DFT results

A (001) slab of tetragonal Zr5Au3 intermetallic [P4/mmm] was studied in r²SCAN, where its surface energy equals 1.49 J/m². Within r²SCAN, a (110) slab of cubic CaYCo4 intermetallic [F-43m] is found to have a surface energy of 1.25 J/m².